Computed values

amorphous SiO2 with 4.1 OH per nm², band of the symmetric C-H stretch of CH3 bonded to C (mixed with the antisymmetric C-H stretch of CH3 bonded to N; one mode per cell) at the reacting site after the step O-H* + (O)2Hf(NEtMe)2* → (O)3Hf(NEtMe)* + HNEtMe (earlier: Hf(NEtMe)4 binds at O-H and loses NEtMe as HNEtMe, then the grafted group loses NEtMe as HNEtMe to another O-H), 1.5 nm² cell by r2SCAN+rVV10 (remark: such values missed their lab check in r2SCAN+rVV10; one small patch, and a learned potential made the glass; the product may have lower forms) -> harm. freq. 3023 cm-1, fundamental frequency in the Morse oscillator model 2894 cm-1, harmonic frequency with H replaced by D 2173 cm-1